At the r2SCAN+rVV10 level, a surface Ir atom (bonded to 9 Ir, and to Cl and Hf of the adsorbate; 0.1 Å above the adsorbate-free surface's top heavy atom) beside the adsorbed product of the step HfCl4 → HfCl3* + Cl* on clean Ir(111) (surface concentration Γ = 0.98 nm⁻²) (remark: the product may have lower forms) shows a shortest Ir–Ir bond of 2.70 Å, a maximum bond distance r_max(Ir–Ir) of 2.79 Å, an Ir–Cl bond length to the adsorbate of 2.53 Å and an Ir–Hf bond length to the adsorbate of 3.15 Å.